Simulation summary

## Ti3NbGaGe7 in Imm2, (116) surface
r²SCAN results
surface energy: 1.20 J/m²

## Gd4Cr4SiO20 in I4_1/a
r²SCAN results
volume: 12.5 Å³ per atom

## Cs2W3O8F4 in C2
r²SCAN results
formation energy: -2.61 eV per atom

## CuSb in Pmma
r²SCAN results
magnetic moment: 0.00 μB per atom

## LiHf2N3 in P-3m1
r²SCAN results
magnetic moment: 0.00 μB per atom

## Ta26C27 in Fm-3m, spin polarisation off
r²SCAN results
volume: 11.3 Å³ per atom

## WNiPd(110) surface in Pmmn, spin polarisation off
r²SCAN results
work function: 5.03 eV

## Hg4Ir4O13 in F-43m, neutral O vacancy, O-rich
r²SCAN results
formation energy: -0.15 eV